Ti2CuAl2 (I4mm), -1% biaxial strain in the (001) plane
functional: EAM (force field)
remark: doubtful: it relaxed to a cell whose proportions differ from the given one's by over 8%
E<sub>strain</sub>: 0.859 meV/atom
average in-plane stress (tensile positive): -0.907 GPa

AlAsSSe<sub>3</sub> (#1), uniaxial strain ε = +1.6% along [010]
functional: PBEsol
E<sub>strain</sub>: 0.076 meV/atom
σ (uniaxial, tension positive): 0.196 GPa

Zr<sub>2</sub>WSi<sub>2</sub> (#127)
functional: PBEsol
calculated electronic band gap: 0.00 eV

Ba<sub>4</sub>Hf<sub>3</sub>O<sub>10</sub> (#139)
functional: mBJ
calculated electronic band gap: 5.01 eV

LaSn (#63), strained +4.5% in shear between [100] and [010]
functional: r²SCAN+SOC
DOS near E<sub>F</sub> (about ±0.2 eV): 0.757 states/eV per atom
average Fermi velocity: 3.426 10⁵ m/s

Na<sub>2</sub>AgBiS<sub>4</sub> (#3)
functional: r2SCAN
DOS near E<sub>F</sub> (about ±0.4 eV): 0.368 states/eV per atom
E − E(I-4 ordering): -71.58 meV/atom

SiHBr<sub>3</sub> (#173), 4 GPa
functional: HSE06+D3
volume change: -29.05 %

CoTi<sub>2</sub>S<sub>4</sub> (#12)
functional: PBEsol
mean atomic volume: 14.8 Å^3/atom